Calculated properties

La2AuAl7 (C222), Zn dopant on an Al site (site 5 of 5), 1 out of 21 by HSE -> D(E) averaged from about 0.4 eV below to about 0.4 eV above E_F 0.225 states/eV per atom
NaZr2AsTe2 (R-3m), (11-20) surface, 4.0 Å film by r2SCAN+SOC -> ionization potential (IP) 4.18 eV